We ran GGA-PBEsol on La5InAl4 intermetallic (P4/mmm) and found that its density of states within about 0.4 eV of the Fermi energy is 0.594 states/eV per atom.
We ran r2SCAN+SOC on NbIr8 intermetallic (I4/mmm) (remark: doubtful: it includes the strain energy of another functional's geometry) and found that its ΔEf is -0.25 eV/atom.
When Mn4OsGe (Cmmm) is calculated with r²SCAN, the net spin moment is 2.30 Bohr magnetons per atom.
We ran TM on an In(Ga)^× center (next to 2 P and 2 Sb) in Ga2InP2Sb (Cm) (36-atom simulation cell, with respect to the elemental phases) (remark: doubtful: it includes the strain energy of another functional's geometry) and found that its formation energy E_f is 0.44 eV.
When a P(O) center (next to 2 Pb) in potassium lead oxide (K2PbO3) (Cmc2_1) (1 out of 18) is calculated with r2SCAN+rVV10, the net spin magnetic moment per cell is 1 μB and the largest on-site spin moment is 0.579 μB.
When Al2Ga4N3P3 (R3) is calculated with SevenNet-l3i5 (machine-learned potential), the cell volume per atom is 15.6 Å3/atom.
We ran SOGGA on Ca2SnBi4 intermetallic (I4/mmm) and found that its density of states within about 0.4 eV of the Fermi energy is 0.483 states/eV per atom.
When a Cu(i)^× center in cadmium zinc telluride (CdZn3Te4) (R3m) (32-atom simulation cell, with respect to the elemental phases) is calculated with AM05 (remark: doubtful: it includes the strain energy of another functional's geometry), the formation energy E_f is 1.84 eV.